Calculated properties

1. Ca$_2$RhF$_8$ (space group No. 12), (001) slab, d$_{slab}$ = 4.2 Å: r2SCAN+D3(BJ) ionization potential 8.31 eV
2. GaBNP (space group No. 12), 2D sheet, layer count 2: r2SCAN+D3(BJ)-ATM ionization potential 5.54 eV
3. SrO$_2$ (space group No. 71), (001) slab, d$_{slab}$ = 9.7 Å: TASK ionization potential 3.10 eV
4. Ag3GeS4 (space group Pmn21), (110) surface, 10.2 Å film: vdW-DF-cx ionization potential 5.71 eV
5. FrLi$_2$As (space group No. 59), (010) slab, d$_{slab}$ = 7.0 Å: HISS ionization potential 3.05 eV
6. MgSe$_2$ (space group No. 12), (100) slab, d$_{slab}$ = 9.2 Å: r²SCAN ionization potential 5.48 eV
7. AgInSe$_2$ (space group No. 160), (11$\bar{2}$0) slab, d$_{slab}$ = 4.3 Å: HSE03 (remark: doubtful: this k-mesh is coarse for a metal) ionization potential 6.31 eV
8. HfZrS$_2$Se$_2$ (space group No. 11), 2D sheet, layer count 4: r2SCAN+D3(BJ)-ATM ionization potential 6.20 eV
9. KAg$_2$SbSe$_4$ (space group No. 121), (100) slab, d$_{slab}$ = 14.0 Å: HSE06 ionization potential 5.48 eV
10. AgGaP$_2$S$_6$ (space group No. 5), 2D sheet, layer count 2: TASK ionization potential 6.01 eV
11. Ga2SSeTe (space group Cm), (010) slab, 5.8-Å-thick slab: r2SCAN+D3(BJ)-ATM+SOC ionization potential 5.99 eV
12. double perovskite Ba$_2$HoNbO$_6$, (110) slab, d$_{slab}$ = 11.9 Å: PBEsol ionization potential 4.07 eV
13. Hf$_3$PtS$_8$, v$_\text{Hf}^{0}$ center (site 1 of 2) in a sheet, simulation box of 36 atoms: HISS ionization potential 6.91 eV
14. GaS (space group No. 58), (100) slab, d$_{slab}$ = 10.4 Å: r²SCAN ionization potential 5.85 eV [expt.: GaS (P63/mmc): ionisation energy = 6.5 eV]
15. VF$_3$ (space group No. 62), (001) slab, d$_{slab}$ = 7.8 Å: HSE06 (remark: doubtful: the result may owe much to the strain of another method's geometry) ionization potential 8.11 eV
16. Bi$_2$SO$_6$ (space group No. 15), (001) slab, d$_{slab}$ = 3.9 Å: HISS ionization potential 7.63 eV